Si₄O₅N₂ on (001) silicon, Si dangling bond (backed by three Si, a model of the Pb1 centre) with added S near the interface, 1.1 Å from interface 2 on the Si side | hybrid DFT (HSE06) (remark: one site in one model; the passivant also bonds to other atoms) | net spin moment, q = -1 0.00 μ_B | S–Si bond length, the shortest bond of the S atom, in charge state -1 2.130 Å | IAO partial charge on S (charge state -1) -0.46 e
•In≡P2O dangling bond with an added F, near the HfO₂/InP(001) interface with In termination, 1.0 Å deep in InP, measured from interface 2, its cation-terminated (001) bottom face adjoining HfO₂ | hybrid DFT (HSE06) (remark: one site in one model; the passivant doesn't stay bonded at the defect; the defect moves or rebonds away from this site; its depth differs with its charge) | net spin moment, q = +2 0.00 μ_B | F–Hf bond length, the shortest bond of the F atom, in charge state +2 2.122 Å | IAO partial charge on F (charge state +2) -0.54 e